First-principles data

ZnCoTe3O8 in C2 by r2SCAN+U → bulk modulus B 52 GPa